DFT results

With DFT-PBEsol, we obtain for O segregated at the Σ3 (111)[1-10] symmetric tilt grain boundary in fcc Al (Γ = 1/0.83 atoms/nm²) (remark: the same calculation in r2SCAN missed its lab check) a ΔE<sub>seg</sub> for the lowest-energy segregation site, bulk Al interstitial reference (negative = attractive) of -0.01 eV.

Calculations on H segregant at the Ti-terminated Al(111)/TiN(111) coincidence interface (1 solute per 0.90 nm², 13:12 surface unit cell match, twist angle 16.1°, TiN strain -1.7% and -1.7%) with RPBE (remark: not checked against measurements; an idealized interface, with no sites tried inside the TiN) yield a ΔE<sub>seg</sub> for the lowest-energy segregation site, bulk Al interstitial reference (negative = attractive) of -0.62 eV.

With RPBE, we obtain for H at the coincidence interface of Al(111) with Al2-terminated α-Al2O3(0001) (one solute atom per 0.83 nm², matched at 3:1 surface cells, rotated by 30°, Al2O3 strained by 2.8% and 2.8%) (remark: not checked against measurements; an idealized interface, with no sites tried inside the Al2O3; the interface's composition is only metastable) a ΔE<sub>seg</sub> for the lowest-energy segregation site, bulk Al interstitial reference (negative = attractive) of -0.58 eV.